orthorhombic MnFeB2 (001) in Amm2 was studied in r2SCAN, where its surface energy equals 2.5 J/m2.